titanium(IV) telluride (P63/mmc, #194) by rev-vdW-DF2 -> E_form -0.60 eV atom⁻¹ [experiment: TiTe2 (P-3m1): formation enthalpy = -0.736 eV/atom]